First-principles data

HISS run on Sr2CaSnTeSe3 (Pm) (remark: doubtful: it includes the strain energy of another functional's geometry) finished: energy of mixing from Sr2CaSnTe4 and Sr2CaSnSe4 in the P2/m structure = 22.36 meV/atom